{"formula": "crystalline WYC2 on amorphous ZrO2", "xc": "r²SCAN", "remark": "a learned potential made the glass", "Φm of the separated electrode [eV]": 3.626, "unrelaxed interfacial separation energy per unit area [J/m²]": 3.879}
{"formula": "TaGe2 on diamond(001)", "xc": "r²SCAN", "interfacial energy [J/m²]": 4.26}
{"formula": "I4/mcm SrS2(100) contacted by I4/mmm Pt2Si(100)", "xc": "r2SCAN+rVV10 with HSE06 band edges", "remark": "this method failed a lab check: a barrier's change between two metals on one substrate", "electron injection barrier [eV]": 1.86, "hole injection barrier [eV]": 0.52}
{"formula": "P6_3/mmc InGaO3(11-20)/P4/nmm SrHCl(001) interface", "xc": "r2SCAN+rVV10 with HSE06 band edges", "hole barrier from InGaO3 into SrHCl [eV]": -0.46, "electron barrier from SrHCl into InGaO3 [eV]": -2.20}
{"formula": "Ca on InAs(001)", "xc": "r2SCAN with HSE06 band edges", "remark": "this method failed a lab check: a barrier's change between two contacts on one III–V crystal; this method failed a lab check: a barrier's change between two nitrides or other such compounds on Si or Ge", "electron injection barrier [eV]": -0.82, "hole injection barrier [eV]": 1.06}
{"formula": "Pnma FeB(210) on P6/mmm NbAu2(11-20)", "xc": "r2SCAN+rVV10", "interfacial work of separation [J/m²]": 3.64, "closest atomic contact across the interface [Å]": 2.12, "contact potential difference Φ(FeB) − Φ(NbAu2) [eV]": -0.04}
{"formula": "amorphous HfO2 with an OsW overlayer", "xc": "r²SCAN", "remark": "a learned potential made the glass", "Φm of the separated electrode [eV]": 4.476, "unrelaxed interfacial separation energy per unit area [J/m²]": 2.877}
{"formula": "P-1 In4Sn3O12(01-1) contacted by Cmcm ScSi(111)", "xc": "r2SCAN+rVV10 with HSE06 band edges", "remark": "this method failed a lab check: a barrier's change between two metals on one substrate", "electron injection barrier [eV]": -0.78, "hole injection barrier [eV]": 3.56}
{"formula": "R-3m PtCoO2(0001)/Fd-3m ScNi2(111)", "xc": "r2SCAN+rVV10", "interfacial work of separation [J/m²]": 6.77, "closest atomic contact across the interface [Å]": 2.56, "contact potential difference Φ(PtCoO2) − Φ(ScNi2) [eV]": 1.55}
{"formula": "F-43m AlP(110)/Fm-3m PbS(100)", "xc": "r2SCAN+rVV10", "interfacial work of separation [J/m²]": 0.66, "closest atomic contact across the interface [Å]": 2.27, "interfacial dipole energy [eV]": 1.34}
{"formula": "amorphous Al0.6Si0.4O1.7/InGaP2 insulator-semiconductor interface", "xc": "r2SCAN with hybrid band edges", "remark": "a learned potential made the glass; this method failed its lab check", "electron barrier from InGaP2 into Al0.6Si0.4O1.7 [eV]": 2.999, "hole barrier from InGaP2 into Al0.6Si0.4O1.7 [eV]": 3.40}
{"formula": "P21/c As2Se3(010) on C2/c SrSiO3(11-1)", "xc": "r2SCAN+rVV10", "interfacial work of separation [J/m²]": 0.29, "closest atomic contact across the interface [Å]": 2.12, "interfacial dipole energy [eV]": 0.24}
{"formula": "P-43m Cu3NbSe4(100)/Pnnm RuP2(101) interface", "xc": "r2SCAN+rVV10 with HSE06 band edges", "hole barrier from Cu3NbSe4 into RuP2 [eV]": -0.42, "electron barrier from RuP2 into Cu3NbSe4 [eV]": 0.68}
{"formula": "crystalline NbPd on amorphous ZrO2 with 4.5 O/nm² between them", "xc": "r²SCAN", "remark": "a learned potential made the glass", "Φm of the separated electrode [eV]": 4.960, "unrelaxed interfacial separation energy per unit area [J/m²]": 3.358}
{"formula": "interface between Pd(001) and monoclinic tungsten trioxide-structured WO3(−101)", "xc": "r2SCAN+rVV10 with HSE06 band edges", "electron injection barrier [eV]": 0.11}
{"formula": "P2_1 HfZrO4(001) [ferroelectric hafnia (100)]/Pbcn BiVO4(010)", "xc": "r2SCAN+rVV10", "interfacial work of separation [J/m²]": 1.96, "closest atomic contact across the interface [Å]": 2.29, "interfacial dipole energy [eV]": 0.43}
{"formula": "P2_1/c Pt5Se4(001)/F-43m BP(110)", "xc": "r2SCAN+rVV10", "remark": "this method failed a lab check: work of separation", "interfacial work of separation [J/m²]": 1.49}
{"formula": "In0.125Al0.875As0.0625P0.125Sb0.8125/In0.0625Ga0.9375P0.0625Sb0.9375 on GaSb(001)", "xc": "HSE06 with spin–orbit coupling", "electron barrier from In0.125Al0.875As0.0625P0.125Sb0.8125 into In0.0625Ga0.9375P0.0625Sb0.9375 [eV]": -0.419, "hole barrier from In0.125Al0.875As0.0625P0.125Sb0.8125 into In0.0625Ga0.9375P0.0625Sb0.9375 [eV]": -0.457, "calculated bandgap of In0.125Al0.875As0.0625P0.125Sb0.8125 [eV]": 1.355, "calculated bandgap of In0.0625Ga0.9375P0.0625Sb0.9375 [eV]": 0.479}
{"formula": "F-43m ZnTe(110)/R-3m KLuS2(10-14)", "xc": "r2SCAN+rVV10", "interfacial work of separation [J/m²]": 0.39, "closest atomic contact across the interface [Å]": 2.39, "interfacial dipole energy [eV]": 1.15}
{"formula": "Im-3m Fe(110)/R-3m KPrS2(10-14)", "xc": "r2SCAN+rVV10", "remark": "this method failed a lab check: work of separation", "interfacial work of separation [J/m²]": 1.43}
{"formula": "3C-SiC(001)–TiOs interface", "xc": "r2SCAN with HSE06 band edges", "remark": "this method failed its lab check", "electron injection barrier [eV]": 0.75, "hole injection barrier [eV]": 1.47}
{"formula": "Re(0001) on LaAlO3(10−10) (rhombohedral perovskite structure)", "xc": "r2SCAN+rVV10", "vertical distance across the interface [Å]": 1.62}
{"formula": "Ia-3 Dy2O3(110)/R3m CsGeI3(11-20) interface", "xc": "r2SCAN+rVV10 with HSE06 band edges", "remark": "4f levels left out", "hole barrier from Dy2O3 into CsGeI3 [eV]": -1.64, "electron barrier from CsGeI3 into Dy2O3 [eV]": 2.79}
{"formula": "YPb2 on SiGe(110)", "xc": "r2SCAN with HSE06 band edges", "remark": "this method failed its lab check", "electron injection barrier [eV]": 0.68, "hole injection barrier [eV]": 0.35}
{"formula": "amorphous Ga0.6Ba0.4O1.3 on 4H-SiC", "xc": "r2SCAN with hybrid band edges", "remark": "a learned potential made the glass", "hole barrier from 4H-SiC into Ga0.6Ba0.4O1.3 [eV]": 2.181}
{"formula": "F-43m AlAs(110) on P-4m2 AlGaAs2(100) [zincblende (110)], fit 3", "xc": "r2SCAN+rVV10 with dielectric-dependent hybrid r2SCAN band edges", "remark": "this method missed its lab check", "hole barrier from AlAs into AlGaAs2 [eV]": -0.32, "electron barrier from AlGaAs2 into AlAs [eV]": 0.06}
{"formula": "Fm-3m Cu(100) on I4/mmm WSi2(001)", "xc": "r2SCAN+rVV10", "interfacial work of separation [J/m²]": 3.37, "closest atomic contact across the interface [Å]": 2.22, "contact potential difference Φ(Cu) − Φ(WSi2) [eV]": 0.06}
{"formula": "Fm-3m Pt(110)/Pmc2_1 ScAlN2(110) [wurtzite (10-10)]", "xc": "r2SCAN+rVV10", "closest atomic contact across the interface [Å]": 2.08, "interfacial dipole energy [eV]": 1.82}
{"formula": "monolayer Mo0.5W0.5Se2 stacked on monolayer PtS2", "xc": "r2SCAN+rVV10", "interlayer binding energy [meV/Å^2]": 16.23, "d_interlayer [Å]": 3.456, "interface dipole potential step [eV]": -0.103}
{"formula": "Ag impurity in Pt at T = 500 K", "xc": "r²SCAN", "E_seg at the most stable site [eV]": -0.356, "solute misfit volume [Å3]": 1.237}
{"formula": "NiSi(100)/Si(111) junction with Ru replacing Ni at the interface", "case": "1.3×10¹⁴ per cm²", "xc": "r²SCAN", "remark": "an idealized interface; this method failed its lab check", "dopant-induced shift of the electron Schottky barrier [eV]": 0.10}
{"formula": "amorphous ZrO2 with a crystalline HfNbN2 overlayer", "xc": "r²SCAN", "remark": "a learned potential made the glass", "Φm of the separated electrode [eV]": 2.593, "unrelaxed interfacial separation energy per unit area [J/m²]": 2.635}